Simulation summary

The (010) surface of orthorhombic BrF3K2Pd (space group Amm2) (14.8 Å film) was studied in r2SCAN+D3(BJ), where its calculated direct band gap equals 1.032 eV. The (100) surface of tetragonal Cd2GeP4Sn (space group I-4) (8.7 Å film) was studied in HSE06, where its calculated direct band gap equals 1.377 eV. The (10-10) surface of hexagonal lithium chloride (LiCl) (space group P63/mmc) (12.3 Å film) was studied in PBEsol+D3(BJ), where its calculated direct band gap equals 5.636 eV. Measurements on bulk LiCl (NaCl structure, Fm-3m) find a band gap of 9.4 eV. Within LDA, the (11-20) surface of Ge2SeTe (space group R3m) (6.1 Å film) is found to have a calculated direct band gap of 0.832 eV. The (100) surface of tetragonal Cd3S3Te2Zn2 (space group I-4m2) (6.3 Å film) was studied in N12, where its calculated direct band gap equals 1.149 eV. Within HSE06, monoclinic GaIn2N5Sc2 (space group C2/m) is found to have a calculated direct band gap of 2.712 eV. Within N12-SX, the (010) surface of monoclinic CdCu2SSe3Si (space group Cm) (4.0 Å film) is found to have a calculated direct band gap of 3.013 eV. The (001) surface of monoclinic BeI3Rb (space group C2/m) (18.0 Å film) was studied in HSE06, where its calculated direct band gap equals 5.003 eV. Within HSE06, the (10-10) surface of Y3AsS2 (space group P-3m1) (3.4 Å film) (remark: doubtful: the k-points may have missed a band edge, or a crossing of bands) is found to have a calculated direct band gap of 0.813 eV. monoclinic Ge2S2Se8Sn3 (space group Cm) was studied in LDA, where its calculated direct band gap equals 0.256 eV. Within OFR2, tetragonal zinc tantalate (ZnTa2O6) (space group P42/mnm) is found to have a calculated direct band gap of 2.989 eV. Experiment gives ZnTa2O6 (Pbcn) a band gap of 4.36 eV. Within rev-vdW-DF2, an atomically thin sheet of orthorhombic thallium(I) bromide (1 layer) is found to have a calculated direct band gap of 2.952 eV. As measured, bulk TlBr (CsCl structure, Pm-3m) has a smallest direct gap of 3.02 eV (4.2 K, X6+ to X6-). Mg2Cd3Se2Te3 (space group Imm2) was studied in LDA, where its calculated direct band gap equals 0.944 eV. Within HISS, the (110) surface of orthorhombic Al2GaP3 (space group C2221) (5.2 Å film) is found to have a calculated direct band gap of 2.806 eV. Within HSE06, the (010) surface of orthorhombic AgCa4CuN2 (space group Amm2) (3.5 Å film) is found to have a calculated direct band gap of 0.619 eV. Within PBEsol, monoclinic BiLaO2Se (space group P21/m) is found to have a calculated direct band gap of 2.396 eV.